When the G-type lanthanum pyrosilicate (10-2) surface is calculated with r2SCAN, the ionisation energy is 5.16 eV. We ran DD-RSH-CAM with spin-orbit coupling on Sr2GeSe4 in Ama2 and found that its calculated difference between the lowest direct and fundamental band gaps (E_dir − Eg) in DD-RSH-CAM is 0.09 eV.